Computed values

AlEt3 adsorbed on Si(111), with one Cl on each top Si atom, molecular adsorbate, areal density 0.87 nm⁻² | r2SCAN+rVV10 | shortest nonbonded distance from adsorbate Al to surface Cl 3.16 Å